Computed values

According to r²SCAN + a Boltzmann size-effect model, LaCu₂Si₂ (#139) ((111) single crystal, transport along [11̄0], fully diffuse surface scattering (p = 0)) (remark: not checked against measurements; its bulk resistivity comes from a calculation that missed its lab check) has a ρ(295 K) of a square wire, w = h = 5 nm of 37.8 μΩ-cm, a ρ(295 K) of a square wire, w = h = 10 nm of 25.5 μΩ-cm and a ρ(295 K) of a square wire, w = h = 20 nm of 19.2 μΩ-cm.